Computed values

1. HCHO(a) → CH2(a) + O(a) on Ru(0001) precovered with 2.9 trimethylenemethane/nm², 1.02 nm² cell, tmm: trimethylenemethane: harmonic transition-state theory on r2SCAN+rVV10//rev-vdW-DF2 (remark: the same calculation in rev-vdW-DF2 missed its lab check on clean surfaces' barriers; any barrier to entering the layer is left out) log10(sr) at 300 °C, with sr the reactive sticking coefficient without blocking by the layer -2.9